Computed values

NiCu3 (I4/mmm)
functional: r2SCAN
unscreened plasma energy of free electrons: 6.27 eV
least unscreened plasma energy over polarisations: 6.11 eV
lowest plasmon: 10.83 eV
plasmonic quality −ε1/ε2 at 633 nm: 0.48
sunlight absorbed by an opaque piece: 32 %
daylight through a 10 nm film: 24 %

LaMgZn (Pmma)
functional: r2SCAN
unscreened plasma energy of free electrons: 4.10 eV
least unscreened plasma energy over polarisations: 3.19 eV
lowest plasmon: 11.51 eV
plasmonic quality −ε1/ε2 at 633 nm: 0.78
sunlight absorbed by an opaque piece: 33 %
daylight through a 10 nm film: 27 %

Ta3Nb4Au2 (C2/m)
functional: r2SCAN
unscreened plasma energy of free electrons: 3.75 eV
least unscreened plasma energy over polarisations: 3.32 eV
lowest plasmon: 15.36 eV
plasmonic quality −ε1/ε2 at 633 nm: 0.24
sunlight absorbed by an opaque piece: 35 %
daylight through a 10 nm film: 19 %

MgZr2Rh2 (Immm)
functional: r2SCAN
unscreened plasma energy of free electrons: 4.24 eV
least unscreened plasma energy over polarisations: 3.67 eV
lowest plasmon: 11.88 eV
sunlight absorbed by an opaque piece: 45 %
daylight through a 10 nm film: 27 %
width of hyperbolic range: 0.00 eV

Hf2RhPt (Cmcm)
functional: r2SCAN
unscreened plasma energy of free electrons: 4.05 eV
least unscreened plasma energy over polarisations: 1.83 eV
lowest plasmon: 14.73 eV
sunlight absorbed by an opaque piece: 46 %
daylight through a 10 nm film: 27 %
width of hyperbolic range: 0.09 eV

Y3Mg3PtCuZn (P-6)
functional: r2SCAN
unscreened plasma energy of free electrons: 3.76 eV
least unscreened plasma energy over polarisations: 3.24 eV
lowest plasmon: 12.44 eV
plasmonic quality −ε1/ε2 at 633 nm: 0.49
sunlight absorbed by an opaque piece: 35 %
daylight through a 10 nm film: 27 %

La3Zr2TaN6 (C2/m)
functional: r2SCAN
unscreened plasma energy of free electrons: 4.92 eV
least unscreened plasma energy over polarisations: 4.70 eV
lowest plasmon: 13.66 eV
plasmonic quality −ε1/ε2 at 633 nm: 1.6
sunlight absorbed by an opaque piece: 40 %
daylight through a 10 nm film: 77 %

EuAg5 (P6/mmm)
functional: r2SCAN
unscreened plasma energy of free electrons: 5.75 eV
least unscreened plasma energy over polarisations: 4.73 eV
lowest plasmon: 3.36 eV
width of clear window above plasmon: 0.00 eV
plasmonic quality −ε1/ε2 at 633 nm: 1.7
sunlight absorbed by an opaque piece: 24 %